niobium, (111) face, 4.7 Å slab; PBEsol; calculated band gap Eg 0.0 eV; vs lab value: bulk Nb (Im-3m): band gap 0 eV (a metal, no gap)
Al₂CoNi (space group Pmma), (100) face, 8.1 Å slab; r2SCAN; vacuum work function 4.9 eV
PdPt, thin (100)-oriented layer, slab thickness ca. 9 Å, Miller indices {111} in the underlying cubic lattice, Au substitution at the outermost Pd positions; PBE; electronic DOS in a window of about ±0.2 eV centered on the Fermi energy 1.562 states/eV per atom
Bi₂Sb₄Te₉ (space group P1), neutral tellurium monovacancy (VTe) (site 6 of 9), 30 atoms per supercell, pure elements as reference; PBE+D3(BJ); formation enthalpy 1.8 eV